First-principles data

| Crystal | Symmetry | Method | Remark | Energy of mixing ΔE_mix (reference states: ThOSe and ThOS, both in space group P4/nmm) [meV/atom] |
|---|---|---|---|---|
| Th₄O₄Se₃S | I4mm | DFT (LDA) | doubtful: it includes the strain energy of another functional's geometry | 7.755 |